Simulation summary

Calculations on an indium-on-tungsten substitution in a sheet of ordered W₀.₅Mo₀.₅S₀.₅Se₁.₅ (1 in 6) with GGA-PBEsol (remark: doubtful) yield a substitutional energy of 4.47 eV.
With r2SCAN+SOC, we obtain for a two-dimensional structure of NiTa₂Se₆ a work function Φ of 5.19 eV.
With vdW-DF3-opt2, we obtain for Sn substituting for Mo in γ-MoC (space group P-6m2) (1 in 18) a substitutional energy of 5.43 eV.
Calculations on a two-dimensional structure of InSbGeTe₄ (space group #160) (1 layer) with r²SCAN (remark: doubtful: it includes the strain energy of another functional's geometry) yield an E_form of -0.17 eV atom⁻¹.
With HSE06+BSE, we obtain for LaScVAsO₈ (space group #119) (remark: doubtful) a binding energy E_b of the lowest-energy direct exciton of 1.359 eV and an energy of the lowest optically active exciton of 4.030 eV.
Calculations on the (010) facet of SrAg₂GaSn (space group #44) (9.0 Å film) with DFT-LDA (remark: doubtful: it includes the strain energy of another functional's geometry) yield a specific surface energy of 0.94 J m-2.
With r²SCAN, we obtain for a (100)-oriented film of TaW₄Mo₄ (about 10 Å thick (on the ordered crystal's own axes)) a mean density of states in a window of roughly ±0.2 eV centred on E_F of 0.728 states/eV per atom.
With r²SCAN, we obtain for a (111)-oriented film of Hf₃Si (about 7 Å thick, with Ti for the outermost Hf) (remark: doubtful) a work function Φ of 4.13 eV.